Calculated properties

r2SCAN+rVV10 predicts that C6H7K2NO9S (P-1, no. 2) has a single-crystal elastic constant C11 of 32.1 GPa, a single-crystal elastic constant C12 of 12.8 GPa, a single-crystal elastic constant C13 of 12.1 GPa, a single-crystal elastic constant C22 of 38.6 GPa, a single-crystal elastic constant C23 of 21.4 GPa and a single-crystal elastic constant C33 of 56.2 GPa. r2SCAN meta-GGA gives Mg2Rh2B (Cmmm, no. 65) (remark: elastically unstable) a single-crystal elastic constant C11 of 241 GPa, a single-crystal elastic constant C12 of 70.9 GPa, a single-crystal elastic constant C13 of 55.2 GPa, a single-crystal elastic constant C22 of 195 GPa, a single-crystal elastic constant C23 of 72.1 GPa and a single-crystal elastic constant C33 of 287 GPa. r2SCAN meta-GGA gives Ba5Sn4 (C2/m, no. 12) a single-crystal elastic constant C44 of 26.4 GPa, a single-crystal elastic constant C55 of 16.0 GPa, a single-crystal elastic constant C66 of 18.6 GPa, a single-crystal elastic constant C15 of -3.8 GPa, a single-crystal elastic constant C25 of 0.1 GPa and a single-crystal elastic constant C35 of -9.3 GPa. r2SCAN meta-GGA gives VRh4Zn2Ga (P4/mmm, no. 123) a single-crystal elastic constant C11 of 339 GPa, a single-crystal elastic constant C12 of 131 GPa, a single-crystal elastic constant C13 of 189 GPa, a single-crystal elastic constant C33 of 282 GPa, a single-crystal elastic constant C44 of 103 GPa and a single-crystal elastic constant C66 of 75.6 GPa.